DFT results

According to CCSD(T)//ωB97X-D3(BJ), gaseous POCl (name: chlorooxophosphorus) (remark: not checked against measurements) has a vertical ionization energy of 11.27 eV, an adiabatic ionization energy of 11.03 eV, a vertical electron affinity of 0.96 eV, an adiabatic electron affinity of 1.31 eV and an anion vertical detachment energy of 1.57 eV.
According to r²SCAN, a threefold-coordinated Ge atom bonded to three Si atoms near the interface of strain-relaxed Si0.75Ge0.25(001) with SiO2 (0.6 Å into the Si0.75Ge0.25 from interface 2) (remark: one site in one model; shallow levels aren't counted) has a stable charge with the Fermi level at the VBM of Si0.75Ge0.25 of 0.00 e and a stable charge with the Fermi level at the CBM of Si0.75Ge0.25 of -1 e.
According to r2SCAN+rVV10, gallium–nitrogen-vacancy complex, with gallium on the boron sublattice, in a free-standing hexagonal BN monolayer (remark: the conduction band edge is a weakly bound state; such values missed their lab check) has a transition level below conduction band (+1/0) of 3.97 eV and a transition level below conduction band (0/-1) of 1.43 eV.
According to HSE06 on r2SCAN geometries, an O atom (bonded to 1 In, 1 Ga and 2 Zn at 1.82 to 2.26 Å) in amorphous In-Ga-Zn oxide (In:Ga:Zn = 4:2:3) (defect-free, quenched sample 6) (remark: such values missed their lab check; a learned potential made the glass) has a quadrupole coupling C_Q of ¹⁷O of 2.01 MHz.
According to HSE06 on r2SCAN+rVV10 geometries, Er-doped zinc-blende GaN (41.7% of cations replaced) (stress-free, one quasi-random Ga28Er20N48 cell) (remark: not checked against measurements; 4f levels left out) has a highest filled level relative to the wurtzite phase's (aligned at the anions) of 0.07 eV and a lowest empty level relative to the wurtzite phase's (aligned at the anions) of -0.10 eV.
According to harmonic transition-state theory on RPBE//rev-vdW-DF2, CH3CH* → CH3* + CH* on Al-terminated Al3Ta(110) has a log10 of the forward rate constant in s⁻¹ (200 °C) of -3.1, a log10 of the forward rate constant in s⁻¹ (300 °C) of -0.2, a log10 of the forward rate constant in s⁻¹ (400 °C) of 1.8 and a log10 of the backward rate constant in s⁻¹ (300 °C, per site at unit coverages) of 0.5.
According to r²SCAN, an ordered alloy with Sc on 1 of 8 Al sites in AlN in P63mc (wurtzite structure, neutral Al7ScN8 cell of symmetry P3m1, in shear on (10-10) along [-12-10], other stresses relaxed) has a distance between the Al-N neighbours that the load stretches most (at 0% shear strain) of 1.925 Å, a distance between the Al-N neighbours that the load stretches most (at 1.4% shear strain) of 1.928 Å, a distance between the Al-N neighbours that the load stretches most (at 3.5% shear strain) of 1.933 Å, a distance between the Al-N neighbours that the load stretches most (at 7% shear strain) of 1.941 Å, a distance between the Al-N neighbours that the load stretches most (at 10.5% shear strain) of 1.952 Å and a distance between the Al-N neighbours that the load stretches most (at 14% shear strain) of 1.963 Å.
At the r2SCAN+rVV10 level, free-standing α-Ga2O3 in the corundum structure (R-3c, (11-20) slab, thickness = 6 cation layers) (indexed on a 5.0 × 5.0 × 13.4 Å cell, with 2 H2O taken up on each face per 39 Å² cell) (remark: not checked against measurements) shows an energy relative to the bulk β (C2/m) phase and free H2O at 0 K of 81.0 meV per cation and an energy of the crystal that it was cut from relative to the bulk β (C2/m) phase of -1.3 meV per cation.
According to HSE06, a substitutional iron impurity at the gallium site in monoclinic IGZO (InGaZnO4) in P2/m, No. 10 (with its cations ordered, net spin 4 μB at charge +1 and 5 μB at charge 0) has a mass-weighted displacement ΔQ between the charge states (+1/0) of 1.89 amu^½ Å and a largest displacement of an atom between the charge states (+1/0) of 0.19 Å.
According to r2SCAN+rVV10 on rev-vdW-DF2 geometries, an ordered monolayer of the alkyne C6H10 (R-C≡CH → RCC* + ½ H2, R = butyl) on bare Ru(0001) substrate (4.54 molecules per nm², 2 per cell) (remark: this kind of calculation missed its lab check; such changes were mostly too negative) has a change in work function on coating of -1.40 eV.
According to rev-vdW-DF2, AlHF adsorbed on Al-terminated γ-TiAl(110) has a net Bader charge on the adsorbate of -0.62 e, a work function change on adsorption (one adsorbate per 1.37 nm²) of 0.25 eV and a highest harmonic wavenumber of the adsorbate of 1839 cm-1.
According to r2SCAN+rVV10//rev-vdW-DF2, solid molybdenum formation via MoBr4(g) + 4/3 SiH3CH3(g) → Mo(s) + 4/3 SiBr3CH3(g) + 2 H2(g) (remark: this method missed its lab check, putting depositions too far uphill) has an electronic reaction energy of -2.25 eV, a reaction free energy with each gas at 1 bar (200 °C) of -2.58 eV, a reaction free energy with each gas at 1 bar (300 °C) of -2.64 eV and a reaction free energy with each gas at 1 bar (400 °C) of -2.70 eV.
At the PBE0-D3(BJ)//ωB97X-D3(BJ) level, the ligand redistribution TaI5(g) + Zn(C2H5)2(g) → Ta(C2H5)I4(g) + Zn(C2H5)I(g) (remark: not checked against measurements) shows a reaction enthalpy at 298 K of -64.0 kJ/mol.
According to transition-state theory on r2SCAN-D4//PBE0-D3(BJ), the gas-phase reaction AlMe2(NEt2) → AlMe2(NHEt) + C2H4 (remark: not checked against measurements) has a log10 of the high-pressure rate constant in s⁻¹ (200 °C) of -17.3, a log10 of the high-pressure rate constant in s⁻¹ (300 °C) of -11.9 and a log10 of the high-pressure rate constant in s⁻¹ (400 °C) of -8.1.
At the HSE06//r2SCAN+rVV10 level, initially bare bixbyite In2O3(111), after replacing 6.8 O per nm² by S (1.78 nm² cell) shows a shift of the vacuum level from the unmodified surface (against the potential deep in the slab) of 1.15 eV.
At the r2SCAN+rVV10 level, acetone adsorbed on Si(100)-(2×1), with one H on each dimer atom (coverage 0.85 per nm², intact) (remark: at best metastable, as a reacted form is lower in r2SCAN+rVV10) shows a net Bader charge on the adsorbate of -0.02 e and a vacuum level shift on adsorption of -0.79 eV.